Calculated properties

| Compound | Symmetry | System | Method | Result |
|---|---|---|---|---|
| ordered Hf0.75Ti0.25Se1.25Te0.75 | P3m1, trigonal | - | HSEsol | density of electronic states g(E) within roughly 0.4 eV on either side of the Fermi level 0.190 states/eV per atom |
| La3Pd2Ag(11-20) | R-3c, rhombohedral | 11.5 Å film | r2SCAN | average nearest-neighbor distance ⟨dNN⟩ 2.850 Å; slab thickness between the outermost nuclei 10.24 Å; separation of the closest pair of atoms 2.743 Å |
| ScAgAl | P-62c, hexagonal | - | HSE06 | calculated bandgap energy 0.00 eV |
| DyNi2P2 | I4/mmm, tetragonal | - | OFR2 | cell volume per atom 13.9 Å³/atom |
| Rh2WO6 | P42/mnm | - | HSEsol | density of electronic states g(E) within roughly 0.4 eV on either side of the Fermi level 0.005 states/eV per atom |
| Pt2AuCu | P6_3/mmc, hexagonal | - | EAM (force field) | bulk modulus B0 210 GPa |
| Sc2HfPt9 | P4/mmm, tetragonal | neutral vacant Sc site, 24-atom cell, from the pure elements | PET-MAD-S 1.6 (machine-learned potential) | defect formation energy 5.05 eV |
| TaW2Mo8 | C2/m, monoclinic | - | PBEsol | bulk modulus B0 283 GPa |